Simulation summary

Mg4ZnSiAl4 (Pmma, #51), superlattice with 2/2 periodicity by PET-OMAD-S (machine-learned potential) -> formation energy per atom 0.03 eV/atom
ZrSnSe2S2 (C2, #5), superlattice with 1/1 periodicity by PBEsol -> volume per atom 29.2 Å³ per atom
NaCdInS3 (Cm, #8) by r2SCAN -> volume per atom 26.4 Å³ per atom
WPtCu (P4/nmm) by MACE-MPA-0 (machine-learned potential) -> volume per atom 14.7 Å³ per atom
ordered K0.5Na0.5NbO3 (Pmma, #51), superlattice with 2/2 periodicity by r2SCAN -> formation energy per atom -2.79 eV/atom
Hf2ZrTaW4Si4 (Amm2, #38), superlattice with 1/1 periodicity by r2SCAN -> average nearest-neighbor distance around Zr (CN = 15) 3.028 Å
ordered Zr0.5Ti0.5Nb2Cd (Pmmm, #47), superlattice with 2/2 periodicity by HISS -> volume per atom 18.7 Å³ per atom
TiGeO4 (P-421m), 2 + 2 superlattice by SevenNet-0 (machine-learned potential) -> volume per atom 10.3 Å³ per atom
ordered Ti3Te0.5S0.5 (Amm2, #38), superlattice with 1/1 periodicity by PET-OMAD-S (machine-learned potential) -> volume per atom 16.4 Å³ per atom
fluorite-type CuAl2 by LDA -> formation energy per atom -0.16 eV/atom [experimental value: CuAl2 (I4/mcm): formation enthalpy = -0.141 eV/atom (298 K)]
Gd2SbO2 (I4/mmm, #139) by PBEsol -> volume per atom 19.6 Å³ per atom
Sc4Fe4Si3Ge (Pm) by BEEF-vdW -> D(E) averaged from about 0.4 eV below to about 0.4 eV above E_F 1.037 states/eV per atom
Fe2CuCo2NiCd2 (P-4m2, #115) by PBEsol -> formation energy per atom 0.23 eV/atom
Sc2AsS (R-3m, #166) by PBEsol -> C33 159.5 GPa, C44 83.42 GPa, maximum zone-centre phonon frequency ω_max of the modelled cell 306.7 cm⁻¹, Voigt-Reuss-Hill Poisson ratio ν_VRH 0.234, polycrystalline longitudinal sound velocity 6.441 km/s, shear sound speed (polycrystalline) 3.795 km/s
InSnCu2 (P-3m1), 2 + 2 superlattice by PET-OMAD-S (machine-learned potential) -> bulk modulus K 84 GPa
Fe3AlSi2 (P4/mmm, #123) by LDA (remark: doubtful: it includes the strain energy of another functional's geometry) -> formation energy per atom -0.65 eV/atom